Crystal & System & Theory & Remark & Result \\
\hline
Si-doped AlAs (F-43m, 6.25% of As sites substituted, 1.4×10²¹ cm⁻³) & neutral dopants on a regular lattice, r2SCAN cell of the dopant-free crystal, SOC off & TASK on r2SCAN geometries & the same calculation in HSE06 missed its lab check & optical effective mass (undoped host with as many holes in rigid bands) 0.575 m_e; unscreened plasma energy (undoped host with as many holes in rigid bands) 1.81 eV \\
Si-doped GaP (F-43m, 6.25% of P sites substituted, 1.5×10²¹ cm⁻³) & neutral dopants on a regular lattice, r2SCAN cell of the dopant-free crystal, SOC off & LAK on r2SCAN geometries & the same calculation in HSE06 missed its lab check & optical effective mass (undoped host with as many holes in rigid bands) 0.510 m_e; unscreened plasma energy (undoped host with as many holes in rigid bands) 2.04 eV \\
AlAs (F-43m) with Cd on 6.25% of the Al sites (1.4×10²¹ cm⁻³) & periodic array of neutral dopants, at the undoped r2SCAN lattice, no spin-orbit coupling & LAK on r2SCAN geometries & the same calculation in HSE06 missed its lab check & optical effective mass (undoped host with as many holes in rigid bands) 0.593 m_e; unscreened plasma energy (undoped host with as many holes in rigid bands) 1.78 eV \\
InAlP2 (P-4m2) with Cd on 6.25% of the Al sites (6.8×10²⁰ cm⁻³) & ordered alloy, periodic array of neutral dopants, at the undoped r2SCAN lattice, no spin-orbit coupling & HSE06 on r2SCAN geometries & this method missed its lab check & optical effective mass (undoped host with as many holes in rigid bands) 0.637 m_e; unscreened plasma energy (undoped host with as many holes in rigid bands) 1.21 eV \\
C-doped BAs (F-43m, 6.25% of As sites substituted, 2.3×10²¹ cm⁻³) & neutral dopants on a regular lattice, r2SCAN cell of the dopant-free crystal, SOC off & TASK on r2SCAN geometries & the same calculation in HSE06 missed its lab check & optical effective mass (undoped host with as many holes in rigid bands) 0.342 m_e; unscreened plasma energy (undoped host with as many holes in rigid bands) 3.03 eV \\
heavily phosphorus-doped Si$_{3}$Ge (P-4m2, doping concentration 1.9 × 10²⁰ cm⁻³, 0.521% of the Si sublattice) & ordered-alloy host, neutral dopant superlattice, 4 Si nearest neighbors, lattice fixed at the undoped r2SCAN value, -42m site, without SOC & TASK on r2SCAN geometries & the same calculation in HSE06 missed its lab check; another form is close in energy, and other methods may prefer it; the sampled k-points may miss some valleys & optical effective mass (undoped host with as many electrons in jellium) 0.445 m_e; unscreened plasma energy (undoped host with as many electrons in jellium) 0.764 eV \\
Mg-substituted AlAs (F-43m, 1.56% Mg occupancy on the Al site, 3.4×10²⁰ cm⁻³) & neutral dopants on a regular lattice, r2SCAN cell of the dopant-free crystal, SOC off & TASK on r2SCAN geometries & the same calculation in HSE06 missed its lab check & optical effective mass (undoped host with as many holes in rigid bands) 0.539 m_e; unscreened plasma energy (undoped host with as many holes in rigid bands) 0.934 eV \\
C-substituted GaP (F-43m, 3.12% C occupancy on the P site, 7.7×10²⁰ cm⁻³) & neutral dopants on a regular lattice, r2SCAN cell of the dopant-free crystal, SOC off & HSE06 on r2SCAN geometries & this method missed its lab check & optical effective mass (undoped host with as many holes in rigid bands) 0.451 m_e; unscreened plasma energy (undoped host with as many holes in rigid bands) 1.54 eV \\